DFT results

r2SCAN predicts that Ni dopant on the Si lattice site at the Shockley partial with 90° between its line and Burgers vector in Si [Fd-3m] (Burgers vector 1/6⟨112⟩, line along ⟨110⟩, glide plane (111), core structure: glide set, with the double-period reconstruction, one defect per 15.4 Å of line) (remark: this method missed its lab check) has a defect–dislocation interaction energy, attraction counted as positive, Fermi energy 0.07 eV above the valence band edge of 1.09 eV and a defect–dislocation interaction energy, attraction counted as positive, Fermi energy 0.59 eV above the valence band edge of 1.07 eV.
r2SCAN predicts that Cr substituting for Ga at the Ga core of a 90° Shockley partial in GaAs [F-43m] (Burgers vector 1/6⟨112⟩, line along ⟨110⟩, glide plane (111), core structure: glide set, with the double-period reconstruction, one defect per 16.0 Å of line) (remark: this method missed its lab check in Si; includes the potential of a charged line, which depends on the cell) has a binding energy to the dislocation (positive = attractive) for a mid-gap Fermi level, charge state +1 at the core and -1 in the bulk of 0.69 eV, an Eb to the dislocation (q = +1, Eb > 0 attractive) of 0.82 eV and an Eb to the dislocation (q = -1, Eb > 0 attractive) of 0.47 eV.
dielectric-dependent r²SCAN hybrid on r²SCAN geometries predicts that Ti substituting for Si at the C-core basal-plane 90° Shockley partial in SiC [P63mc] (4H polytype, Burgers vector 1/3⟨1-100⟩, line along ⟨11-20⟩, glide plane (0001), core structure: glide set, with the double-period reconstruction, one defect per 12.3 Å of line) (remark: the same calculation in r2SCAN missed its lab check in Si) has an Eb to the dislocation (q = 0, Eb > 0 attractive) of 0.75 eV.